At the ωB97M-V/SMD//B3LYP-D4 with no outer waters level, aqueous [Pb(C2H7NO)(OH)]⁺ (distorted trigonal pyramidal, singlet, ligand bound by 1 alcohol OH and 1 amine N, protonated at coordinated alcohol O; ligand, in any protonation state: ethanolamine) shows a net atomic charge of lead from intrinsic atomic orbitals of 1.28 e, an intrinsic atomic orbital charge on the ethanolamine ligand of 0.36 e, an OH ligand charge (IAO) of -0.65 e and an IAO charge on the most positive H of 0.424 e.